With HSE06+D3, we obtain for a two-dimensional structure of triclinic Cl₃INV (space group P-1, No. 2) (1 layer) a mean nearest-neighbor separation of 2.007 Å, a vertical height h between the lowest and highest atoms of 5.745 Å, a unit cell dimension a of 5.925 Å and a lattice constant b of 7.576 Å.
With r2SCAN meta-GGA, we obtain for the (110) surface plane of tetragonal NiRhVZn (space group P4mm, No. 99) (3.8 Å film) a mean nearest-neighbor separation of 2.393 Å, a film thickness measured between the outermost atomic centers of 2.003 Å and a smallest interatomic separation of 2.357 Å.
Calculations on the (11-20) surface plane of rhombohedral C₄MoTi₂Zr (space group R3m, No. 160) (4.7 Å film) with r2SCAN meta-GGA yield a mean nearest-neighbor separation of 2.103 Å, a film thickness measured between the outermost atomic centers of 3.198 Å and a smallest interatomic separation of 2.016 Å.
Calculations on the (11-20) surface plane of rhombohedral Mg₂Pd₃Sn₂ (space group R3m, No. 160) (11.2 Å film) with r2SCAN meta-GGA yield a mean nearest-neighbor separation of 2.689 Å, a film thickness measured between the outermost atomic centers of 9.345 Å and a smallest interatomic separation of 2.599 Å.
With HSE06 hybrid DFT, we obtain for the (001) surface of YScN2 (space group I41/amd) (13.9 Å film) a mean nearest-neighbor separation of 2.245 Å, a film thickness measured between the outermost atomic centers of 11.77 Å and a smallest interatomic separation of 2.090 Å.
With HSE06 hybrid DFT, we obtain for the (010) surface of Cd2HgS2Se (space group Imm2) (6.3 Å film) a mean nearest-neighbor separation of 2.519 Å, a film thickness measured between the outermost atomic centers of 4.649 Å and a smallest interatomic separation of 2.468 Å.
With r2SCAN meta-GGA, we obtain for the (101) surface plane of tetragonal AsSTh (space group P4/nmm, No. 129) (14.3 Å film) a mean nearest-neighbor separation of 2.825 Å, a film thickness measured between the outermost atomic centers of 13.38 Å and a smallest interatomic separation of 2.577 Å.
With r2SCAN meta-GGA, we obtain for the (0001) surface of Mg3Zr4 (space group P63/m) (5.0 Å film) a mean nearest-neighbor separation of 2.958 Å, a film thickness measured between the outermost atomic centers of 2.703 Å and a smallest interatomic separation of 2.833 Å.
Calculations on the (100) surface plane of tetragonal HoNi₂B₂C (holmium nickel borocarbide) (space group I4/mmm, No. 139) (5.2 Å film) with DFT (PBEsol) yield a mean nearest-neighbor separation of 1.819 Å, a film thickness measured between the outermost atomic centers of 3.688 Å and a smallest interatomic separation of 1.449 Å.
With r2SCAN meta-GGA, we obtain for the (111) surface plane of L12 Cu₃Zn (6.3 Å film) a mean nearest-neighbor separation of 2.543 Å, a film thickness measured between the outermost atomic centers of 4.457 Å and a smallest interatomic separation of 2.537 Å.
Calculations on the (101) surface of Co2ZnAl3 (space group P4/mmm) (10.9 Å film) with r2SCAN meta-GGA yield a mean nearest-neighbor separation of 2.447 Å, a film thickness measured between the outermost atomic centers of 10.21 Å and a smallest interatomic separation of 2.401 Å.
Calculations on a two-dimensional structure of monoclinic Bi₂Sb₄SeTe₈ (space group Cm, No. 8) (1 layer) with HSE06+D3 yield a mean nearest-neighbor separation of 2.968 Å, a vertical height h between the lowest and highest atoms of 7.462 Å, a unit cell dimension a of 4.255 Å and a lattice constant b of 22.15 Å.
With r2SCAN meta-GGA, we obtain for the (110) surface plane of tetragonal IrRu (space group I4₁/amd, No. 141) (9.4 Å film) a mean nearest-neighbor separation of 2.618 Å, a film thickness measured between the outermost atomic centers of 7.855 Å and a smallest interatomic separation of 2.593 Å.
Calculations on the (100) surface plane of monoclinic AlMo₆Ti₂ (space group C2/m, No. 12) (12.1 Å film) with r2SCAN meta-GGA yield a mean nearest-neighbor separation of 2.623 Å, a film thickness measured between the outermost atomic centers of 11.40 Å and a smallest interatomic separation of 2.539 Å.
With r2SCAN meta-GGA, we obtain for the (010) surface of Ca2RuSi2 (space group C2/m) (8.5 Å film) a mean nearest-neighbor separation of 2.582 Å, a film thickness measured between the outermost atomic centers of 6.797 Å and a smallest interatomic separation of 2.283 Å.
With r2SCAN meta-GGA, we obtain for the (11-20) surface plane of rhombohedral ordered Ba₀.₅Ca₀.₅F (space group R-3m, No. 166) (10.9 Å film) a mean nearest-neighbor separation of 2.325 Å, a film thickness measured between the outermost atomic centers of 8.654 Å and a smallest interatomic separation of 2.178 Å.
With r2SCAN meta-GGA, we obtain for the (010) surface plane of orthorhombic Mo₁₁Ti (space group Cmmm, No. 65) (13.2 Å film) a mean nearest-neighbor separation of 2.671 Å, a film thickness measured between the outermost atomic centers of 11.03 Å and a smallest interatomic separation of 2.617 Å.
Calculations on the (001) surface plane of tetragonal In₆LaNi₄ (space group I-42m, No. 121) (4.7 Å film) with r2SCAN meta-GGA yield a mean nearest-neighbor separation of 2.574 Å, a film thickness measured between the outermost atomic centers of 4.080 Å and a smallest interatomic separation of 2.468 Å.
Calculations on the (110) surface plane of tetragonal MgPtZr₂ (space group P4mm, No. 99) (4.7 Å film) with r2SCAN meta-GGA yield a mean nearest-neighbor separation of 2.751 Å, a film thickness measured between the outermost atomic centers of 2.405 Å and a smallest interatomic separation of 2.615 Å.
Calculations on the (110) surface of PtPd4Ni4 (space group I4/mmm) (11.3 Å film) with DFT (PBEsol) yield a mean nearest-neighbor separation of 2.554 Å, a film thickness measured between the outermost atomic centers of 9.369 Å and a smallest interatomic separation of 2.486 Å.
Calculations on the (001) surface plane of cubic PtS₂ (platinum disulphide) (space group Fd-3m, No. 227) (10.0 Å film) with r2SCAN meta-GGA yield a mean nearest-neighbor separation of 2.342 Å, a film thickness measured between the outermost atomic centers of 7.299 Å and a smallest interatomic separation of 2.280 Å.
Calculations on the (10-10) surface of LaAuS2 (space group R-3m) (7.7 Å film) with HSE06 hybrid DFT yield a mean nearest-neighbor separation of 2.441 Å and a film thickness measured between the outermost atomic centers of 7.097 Å.
With HSE06 hybrid DFT, we obtain for the (001) surface of KNO2 (space group P21/c) (6.7 Å film) a mean nearest-neighbor separation of 1.614 Å, a film thickness measured between the outermost atomic centers of 5.165 Å and a smallest interatomic separation of 1.234 Å.
Calculations on the (100) surface plane of tetragonal CdRb₂SnTe₄ (space group I-42m, No. 121) (8.8 Å film) with HSE06 hybrid DFT yield a mean nearest-neighbor separation of 3.013 Å, a film thickness measured between the outermost atomic centers of 7.619 Å and a smallest interatomic separation of 2.753 Å.
With r2SCAN meta-GGA, we obtain for the (0001) surface plane of rhombohedral Au₂CaPd₃ (space group R-3m, No. 166) (7.0 Å film) a mean nearest-neighbor separation of 2.823 Å, a film thickness measured between the outermost atomic centers of 5.496 Å and a smallest interatomic separation of 2.795 Å.
With DFT (PBEsol), we obtain for the (110) surface plane of orthorhombic CsFe₂Se₃ (space group Cmcm, No. 63) (14.8 Å film) a mean nearest-neighbor separation of 2.455 Å, a film thickness measured between the outermost atomic centers of 12.99 Å and a smallest interatomic separation of 2.229 Å.
With r2SCAN+D3(BJ), we obtain for a two-dimensional structure of monoclinic HfSTe₅Zr₂ (space group Cm, No. 8) (2 layers) a mean nearest-neighbor separation of 2.772 Å, a vertical height h between the lowest and highest atoms of 10.43 Å and an average interlayer spacing of 6.753 Å.
Calculations on a slab model of the (100) surface of CaMgSb₂ (about 9 Å thick ({100} on the underlying tetragonal axes), with Li for the outermost Mg) with DFT (PBEsol) yield a mean nearest-neighbor separation of 2.909 Å, a vertical height h between the lowest and highest atoms of 6.814 Å and a substituent–host nearest-neighbor distance in the film of 2.770 Å.
Calculations on the (110) surface of BaPdP (space group I41md) (12.4 Å film) with r2SCAN meta-GGA yield a mean nearest-neighbor separation of 2.669 Å, a film thickness measured between the outermost atomic centers of 11.03 Å and a smallest interatomic separation of 2.312 Å.
Calculations on a two-dimensional structure of orthorhombic MoO₂Cl₂ (dichlorodioxomolybdenum(VI)) (space group Pmc2₁, No. 26) (2 layers) with r2SCAN+rVV10 yield a mean nearest-neighbor separation of 1.949 Å, a vertical height h between the lowest and highest atoms of 12.36 Å and an average interlayer spacing of 7.890 Å.
With r2SCAN meta-GGA, we obtain for the (10-10) surface plane of trigonal AgIn₂Sc₃ (space group P-3m1, No. 164) (8.5 Å film) a mean nearest-neighbor separation of 2.916 Å, a film thickness measured between the outermost atomic centers of 6.975 Å and a smallest interatomic separation of 2.757 Å.
Calculations on the (001) surface plane of monoclinic AsPRh (space group P2₁/c, No. 14) (8.2 Å film) with r2SCAN meta-GGA yield a mean nearest-neighbor separation of 2.281 Å, a film thickness measured between the outermost atomic centers of 6.455 Å and a smallest interatomic separation of 2.231 Å.